First-principles data

- Cu at the Rh(111)/TiN(111) coincidence interface with Ti-terminated TiN, most stable site, one solute atom per 1.00 nm², matched at 16:13 surface cells, rotated by 13.9°, TiN strained by -0.4% and -0.4%: DFT (r2SCAN) (remark: an idealized interface, with no sites tried inside the TiN) distance between the copper solute and its closest rhodium neighbor 2.66 Å, Cu solute charge from Bader analysis 0.23 e, magnetic moment of the Cu solute (Hirshfeld) 0.00 Bohr magnetons, Cu solute Voronoi volume 13.9 Å^3